Calculated properties

Task: estimate the DFT-PBE result for CdSO4 (cadmium sulfate) (I-4, no. 82).
Answer: me* 0.66 m_0

Task: estimate the DFT (r2SCAN) result for TaSbI (P3m1).
Answer: electronic DOS in a window of about ±0.2 eV centered on the Fermi energy 0.649 states/eV per atom and average vF 4.509 10⁵ m/s